Q: What does r2SCAN+rVV10 fit to orders give for CrKTeSe in F-43m, #216?
A: The magnon bandwidth by the fit to orders is 118 meV, the Curie-Weiss temperature by the fit to orders is 513 K, the mean-field Curie temperature by the fit to orders is 513 K and the spin-wave stiffness by the fit to orders is 243 meV Å².